First-principles data

transition-state theory on ωB97M-V//r2SCAN+rVV10 predicts that the reaction [C2F3O2]* + HfCp(NMe2)3 → NMe2* + [C2F3O2]Hf(C5H5)(NMe2)2* (HfCp(NMe2)3 = (cyclopentadienyl)tris(dimethylamido)hafnium) at a full inhibitor layer of CF3COOH (bound by CF3COOH + OH* → C2O2F3* + H2O; 4.2 per nm²) on OH-terminated amorphous HfO2 (6.7 OH nm⁻²) (surface cell area 1.19 nm², p = 10 Pa) (remark: not checked against measurements; an unconfirmed saddle; one patch of a glass that a learned potential made; the product can fall back, so it assumes a further step that takes 1 s; with estimated vibrations) has a log10 of the net rate per site in s⁻¹, ignoring competing reactions (150 °C) of -14.1, a log10 of the net rate per site in s⁻¹, ignoring competing reactions (250 °C) of -14.8 and a log10 of the net rate per site in s⁻¹, ignoring competing reactions (350 °C) of -15.3. transition-state theory on r2SCAN+rVV10 predicts that the reaction O-H* + MoO2Br2 → O-MoO2Br* + HBr on TiN(111), with a full layer of O in the places of the next N, and H on one O in three (0.93 nm² cell, gas at 10 Pa) (remark: this method missed its lab check on sticking probabilities; a structure isn't fully relaxed; crowded by its periodic images; the adsorbed molecule is an ion; the path was followed in a higher electronic state) has a log10 of the net rate per site in s⁻¹, ignoring competing reactions (150 °C) of 0.7, a log10 of the net rate per site in s⁻¹, ignoring competing reactions (250 °C) of 1.6, a log10 of the net rate per site in s⁻¹, ignoring competing reactions (350 °C) of 1.2 and a log10 of the net rate per site in s⁻¹, ignoring competing reactions (450 °C) of 0.9.